Calculated properties

1. splitting of Ge(OH)3-OSi(OH)3 (model cluster for the oxide of SiGe) at its Ge–O bond by HF together with H3O⁺ in aqueous medium, associative mechanism, 3 additional explicit waters, preformed etchant complex at 1 mol/L: ωB97M-V/SMD//B3LYP-D4 (remark: this method missed its lab check) electronic energy of the post-reactive complex measured from the reactants at infinite separation -65.5 kJ/mol
2. cleavage of the Si–H bond in the Si(SiH3)(SnH3)(OH)–H cluster model of SiGeSn by OH⁻ in aqueous solution, 3 additional explicit water molecules, 1 M etchant, associative mechanism: ωB97M-V/SMD//B3LYP-D4 (remark: this method missed its lab check) electronic energy of the post-reactive complex measured from the reactants at infinite separation -132.7 kJ/mol